At the HSE06 level, V_O containing one H in amorphous In_3Ga_1Zn_1O_x (mean over 3 sites with 2 In + 1 Ga + 1 Zn around the site, Fermi level at the conduction band minimum, against ½O2 and ½H2) (remark: a learned potential made the glass; not checked against measurements) shows an energy required to form the defect in charge state +1 of 2.51 eV.
According to r²SCAN+rVV10, the reaction Ru(EtCp)2 → C14H17Ru* + H* (by C-H scission; Ru(EtCp)2 = bis(ethylcyclopentadienyl)ruthenium) at a full inhibitor layer of HCOOH (bound by HCOOH → CHO2* + ½ H2; 6.7 per nm²), less one molecule per cell, on bare Cu(111) (1.48 nm² cell) (remark: an unconfirmed saddle) has a q_Bader of the reacting Cu atom at the transition state of 0.17 e, a q_Bader of the reacting C atom at the transition state of -0.17 e and a q_Bader of the reacting H atom at the transition state of -0.11 e.
According to r²SCAN-D4//ωB97X-D3(BJ), the gas-phase dissociative ionization e⁻ + RuCpCl(CO)2 → RuCpCl(CO)⁺ + CO + 2 e⁻ (remark: not checked against measurements) has a thermochemical reaction threshold ΔE(0 K) of 9.60 eV.
According to CCSD(T)//ωB97X-D3(BJ), the gas-phase DEA reaction Si3H8 + e⁻ → SiH(SiH3)2⁻ + H (remark: not checked against measurements) has a thermochemical reaction threshold ΔE(0 K) of 1.50 eV.
At the rev-vdW-DF2 level, adsorbed NH + adsorbed O → adsorbed OH + adsorbed N over Mo(111) shows a length of the breaking N-H bond in the transition state of 1.28 angstrom, a transition-state H–O distance for the bond being formed of 1.29 angstrom, an imaginary frequency of the transition state (magnitude, rigid slab) of 1389 cm^-1, a net Bader charge of the adsorbate at the transition state of -1.95 e and a ZPE correction to the forward barrier of -0.12 eV.
At the r²SCAN level, a Ga atom (bonded to 4 O; to 5 O without the defect; 2.29 Å from the defect) at an O vacancy (charge 0; the missing O was bonded to 2 In and 1 Ga; nearest metals In at 1.7 Å, In at 1.9 Å, Ga at 2.3 Å, In at 3.3 Å and In at 3.7 Å) in non-crystalline In–Ga–Zn oxide with [In]:[Ga]:[Zn] = 3:1:2 (remark: not checked against measurements; a learned potential made the glass; it may ionize in a larger cell; with the core hole its sign may differ) shows an initial-state Ga 1s core-level binding energy shift relative to the Ga average in the defect-free film of 0.04 eV and a ΔEB(Ga 1s, initial state) with respect to the same site in the defect-free cell of 0.23 eV.
At the PBE0-D3(BJ) level, the gas-phase reaction SiMeCl3 + H2O → SiMeCl2(OH) + HCl (remark: not checked against measurements; the barrier from the reactants' complex may be much higher) shows a HTS − ΣH(separated reactants) at 298 K, one step of 71.3 kJ mol⁻¹ and an entropy of activation at 298 K and 1 bar (elementary step, from separated reactants) of -146 J/(mol K).
At the B2GP-PLYP-D3(BJ)//ωB97X-D3(BJ) level, the gas-phase electron–CF3CH2OCF2CHF2 collision process yielding the CHF2CF2OCHCF3⁺ fragment ion, a neutral H atom and 2 free electrons (parent molecule: 1,1,2,2-tetrafluoroethyl 2,2,2-trifluoroethyl ether) (remark: this method's mean absolute error is over its lab check's limit) shows a thermochemical reaction threshold ΔE(0 K) of 12.55 eV.
At the optB88-vdW//r²SCAN+rVV10 level, the reaction [C4H7O]* + Ru(EtCp)(dmpd) → dmpd* + [C4H7O]Ru(EtCp)* (Ru(EtCp)(dmpd) = (2,4-dimethylpentadienyl)(ethylcyclopentadienyl)ruthenium) at a full inhibitor layer of butanal (bound by butanal → C4H7O* + ½ H2; 5.6 per nm²), less one molecule per cell, on TiN(100) (clean surface) (1.78 nm² surface unit cell) (remark: not checked against measurements; a structure isn't fully relaxed; from a constrained structure, not a true saddle) shows a transition-state energy referenced to the reactants at infinite separation of 3.93 eV and an activation energy from the adsorbed state of 4.87 eV.
At the B2GP-PLYP-D3(BJ)//ωB97X-D3(BJ) level, the gas-phase dissociative ionization e⁻ + AuMe(NH3) → Au(NH3)⁺ + CH3 + 2 e⁻ (remark: not checked against measurements) shows a thermochemical reaction threshold ΔE(0 K) of 10.16 eV.
According to r²SCAN+rVV10, the reaction N-H* + SiH2Cl2 → N-SiH2Cl* + HCl (first ligand exchange) on β-Si3N4(0001) bearing 6.0 NH2 groups and 6.0 NH groups per nm² (surface cell area 1.50 nm²) has a Si–N distance for the bond formed in the reaction, in the product of 1.69 angstrom.
At the HSE06-D3(BJ)//r²SCAN+rVV10 level, the etch step (*O)3Si(OH) + HF(g) + H2O(g) → (*O)2SiF(OH) + *OH + H2O(g) (HF breaking the Si-O back bond, with H2O as the proton's relay) on a-SiO2, surface OH number density = 4.1 per nm² (initial first coordination shell of one Si: four O neighbors at 1.59, 1.61, 1.64, 1.65 Å, in-plane cell area 1.45 nm²) (remark: r2SCAN+rVV10 missed its lab check on barriers; one patch of a glass that a learned potential made; one site of one small amorphous model; the surface is metastable, as it has a lower form) shows an activation barrier relative to the adsorbed state of 1.12 eV, an energy of the TS referenced to the separated reactants of -0.23 eV and a reverse barrier from the adsorbed products of 1.54 eV.
According to DD-PBE0, O_i defect in amorphous In-Ga-Zn oxide, cation ratio In:Ga:Zn = 1:4:1 (site whose q = 0 relaxed structure is a peroxide, cation distances 1.92 Å (Ga) and 1.95 Å (Ga) for one O, 2.03 Å (Ga) and 2.06 Å (Zn) for the other) (remark: a learned potential made the glass; not checked against measurements, and a related check on crystals missed; one site in one model) has a (0/2−) CTL below the CBM of 1.45 eV and a (0/2−) CTL above the VBM of 2.71 eV.
According to r²SCAN-D4//PBE0-D3(BJ), the gas-phase reaction Sn(OMe)4 + H2S → Sn(OMe)3(SH) + MeOH (remark: not checked against measurements; the reactants first form a complex; the barrier from the reactants' complex may be much higher) has a HTS − ΣH(separated reactants) at 298 K, one step of -23.6 kJ mol⁻¹.
According to r²SCAN+rVV10, SiMe3Cl adsorbed on Ge(100)-(2×1), with one H on each dimer atom (adsorbed as the whole molecule, 0.78 per square nanometre) has a net charge of the adsorbed species by Bader partitioning of -0.02 e and a vacuum-level change caused by the adsorbate of -0.43 eV.
At the B2GP-PLYP-D3(BJ)//ωB97X-D3(BJ) level, the gas-phase ion-pair formation e⁻ + PH2(NEtMe) → PH2⁻ + NEtMe⁺ (rearranged) + e⁻ (remark: not checked against measurements) shows a thermochemical reaction threshold ΔE(0 K) of 6.79 eV.
According to r²SCAN, an O atom (bonded to 1 In, 1 Ga and 1 Zn; 1.62 Å from the defect) at interstitial H (charge -1; as a hydroxyl; nearest metals Ga at 2.3 Å, Zn at 2.4 Å, Zn at 2.7 Å, Ga at 2.8 Å and In at 2.9 Å) in low-density a-InGaZnO4 model with ρ = 5.53 g·cm⁻³ (remark: such values missed their lab check; a learned potential made the glass; metals trap two of the electrons, and in HSE06 such forms are almost never as stable as charge +1) has a NQCC C_Q for ¹⁷O of 3.92 MHz and an EFG asymmetry parameter η of 0.45.
At the ωB97X-D3(BJ) level, gaseous VF3 (name: vanadium trifluoride) shows a Hirshfeld charge of the vanadium atom of 0.72 e, a lowest Hirshfeld partial charge on any F atom of -0.25 e, a maximum Hirshfeld atomic charge q_max(F) of -0.23 e, a Hirshfeld spin density on V of 1.92, a minimum stockholder (Hirshfeld) spin population at an individual F atom of 0.00 and a most positive spin population of an individual fluorine atom from Hirshfeld analysis of 0.04.
According to r²SCAN ΔSCF on HSE06 geometries, a Ga atom (bonded to 3 N at 1.87 to 1.88 Å; 2.4 Å from the defect's centre; 5.7 Å into the GaN from the interface at the Ga face (0001) of GaN) (the higher in binding energy of 2 such) at an N vacancy (charge +3; 5.9 Å into the GaN from the interface at the N face (000-1) of GaN) in a stack of SiO2/GaN stack with interfaces on the polar GaN faces (remark: atoms' shifts narrowly missed their lab check; one small model of the interface; not converged with the cell's size) has a Ga 2p BE shift (reference: mean line position inside defect-free GaN) of 1.70 eV.
At the CCSD(T)//ωB97X-D3(BJ) level, gaseous SiF3I (name: trifluoroiodosilane) shows a vertical ionization energy of 10.76 eV and an adiabatic ionization energy (AIE) of 10.31 eV.
At the HSE06 level, a Si dangling bond (backed by three Si, a model of the Pb1 centre) with added F near the interface of SiO2 on Si(001) (model 3) (1.1 Å into the Si from interface 1) (remark: one site in one model; shallow levels aren't counted; a lower structure may be missing) shows a single stable charge state over the full range of EF in the Si gap of 0.00 e.
At the r²SCAN+rVV10 level, the reaction C2H4(g) → C2H4* (addition to dangling bonds; one C atom bonds to each site) at the two atoms of one dimer (bare Ge and bare Ge) on otherwise H-saturated Si(001)(2×1) (surface cell area 2.36 nm²) shows a TS bond distance C-Ge, shorter of the two bonds formed in the reaction of 2.18 angstrom, a distance between C and Ge at the transition state, the longer of two bonds the reaction forms of 2.87 angstrom and a lower bound on the magnitude of the imaginary frequency at the transition state of 169 cm^-1.
At the ωB97X-D3(BJ) level, gaseous GaF3(PMe3)⁻ (doublet, in loosely held pieces, anion of: trifluoro(trimethylphosphine)gallium) shows a zero-point energy EZP of 3.250 eV.
According to r²SCAN+SOC + Boltzmann transport with a constant mean free path, SrAu2Al2 (P4/nmm) (r2SCAN structure) (remark: the same calculation in r2SCAN missed its lab check; the mean Hall coefficient's sign depends on the scattering that is assumed; so anisotropic that a polycrystal's value can lie far from the mean) has an initial slope dρ_H/dB of the ordinary Hall resistivity for B ∥ a at 295 K (negative if electron-like) of -0.096 ×10⁻¹⁰ m³/C, a normal Hall coefficient at 295 K in a weak magnetic field parallel to c (negative for n-type conduction) of 0.507 ×10⁻¹⁰ m³/C and an orientation-averaged normal Hall coefficient at 295 K (low field, negative for n-type conduction) of 0.105 ×10⁻¹⁰ m³/C.
At the r²SCAN+rVV10 on rescaled PBEsol geometries level, the (3 2 -3) free surface of WSi2 (C11b structure, unreconstructed, vicinal to (110)) (remark: not checked against measurements) shows a workfunction of 4.42 eV.
At the r²SCAN on HSE06 geometries level, a N atom occupying an O lattice site (N_{O}) in c-In2O3 (charge 0, spin 1/2, about C1 symmetry, nucleus: In with 5 O at 2.17 to 2.21 Å and 1 N at 2.19 Å, 2.19 Å from the atom with the most spin) shows a NQCC of ¹¹⁵In of 168 MHz and a local spin population from Voronoi analysis of -0.004 electrons.
According to harmonic transition-state theory on rev-vdW-DF2, the reaction cyclo[CH(SiCl)CHCHCHCH]* → (Cp)* + SiCl* on Si-terminated Mo3Si(110) (remark: this method missed its lab check on barriers; the barrier may be far too high, as the path may not begin at the reactant's lowest pose) has a log10(kf/s⁻¹) at 200 °C of 5.7, a log10(kf/s⁻¹) at 300 °C of 7.2, a log10(kf/s⁻¹) at 400 °C of 8.2 and a log₁₀(k_−1/s⁻¹), reverse step, per site with θ = 1 for each reacting adsorbate, T = 300 °C of 7.1.
According to r²SCAN+rVV10, a lone Al adatom on suspended monolayer graphene with a Stone-Wales defect (at its adsorption site) (remark: the spin state depends on the k-mesh) has a site-projected moment of Al (Hirshfeld scheme) of 0.03 μB and a M_tot of 0 μB.
According to optB88-vdW//rev-vdW-DF2, a SiHI2 adsorbate on Si-terminated CoSi2(111) bearing 6.3 I atoms nm⁻² (1.12 nm² surface supercell) (remark: the same calculation in rev-vdW-DF2 missed its lab check on clean surfaces) has a formation energy relative to HI(g), SiH4(g) and H2(g) of -1.68 eV.
At the scalar-relativistic LDA level, the silver–indium neutral-atom pair in isolation (lowest electronic state found, relative to the separated-atom limit) (remark: not checked against measurements) shows an interaction energy at a separation of 0.35 Å of 8808.8 eV, an interaction energy at a separation of 0.4 Å of 6071.5 eV, an interaction energy at a separation of 0.45 Å of 4383.2 eV, an interaction energy at a separation of 0.5 Å of 3263.8 eV, an interaction energy at a separation of 0.6 Å of 1857.4 eV and an interaction energy at a separation of 0.7 Å of 1061.3 eV.
At the rev-vdW-DF2//r²SCAN+rVV10 level, an inhibitor layer of hexamethyldisilazane (bound by SiMe3(NHSiMe3) → Si2C6H18N* + ½ H2) on clean Ru(0001) (1.57 nm² surface unit cell) (remark: r2SCAN+rVV10 missed its lab check on layers' densities and losses) shows a saturation coverage θ_sat (filled until no sites remain or further molecules gain over 0.9 eV less than the first) of 2.5 molecules per nm².
At the r²SCAN-D4//ωB97X-D3(BJ) level, the gas-phase dissociative electron attachment e⁻ + TaF5(py) → TaF4(py)⁻ + F (py: pyridine) (remark: not checked against measurements; a ground state's spin is unsure) shows a thermochemical reaction threshold ΔE(0 K) of 5.14 eV.